Sn3GeO8 (P2/m) by r2SCAN -> volume 11 Å³/atom
Cd2GeTe4 (P-42m) by r2SCAN+rVV10 -> density 5.66 g/cm³, energy above competing phases 35 meV/atom, cohesive energy 2.67 eV/atom